Computed values

Formula; System; Theory; Remark; Result
O vacancy with added H near the interface of orthorhombic Hf0.5Zr0.5O2(100) on amorphous Al2O3; 0.0 Å into the amorphous Al2O3 from interface 1; TASK; "one site in one model; a metastable level in HSE06; the same calculation in HSE06 missed its lab check"; "transition level above valence band of orthorhombic Hf0.5Zr0.5O2 (+1/0) 4.81 eV; transition level above valence band of orthorhombic Hf0.5Zr0.5O2 (0/-1) 4.57 eV"
O vacancy with 2 N in place of 2 O beside it near the interface of orthorhombic Hf0.5Zr0.5O2(100) on amorphous SiO2; 0.7 Å into the orthorhombic Hf0.5Zr0.5O2 from interface 1; TASK; "one site in one model; involves a charge at which two N have bonded as N2 or its anion; the defect moves or rebonds away from this site; includes a wider rearrangement of the stack; its depth differs with its charge; the same calculation in HSE06 missed its lab check"; transition level above valence band of orthorhombic Hf0.5Zr0.5O2 (+6/+4) 1.48 eV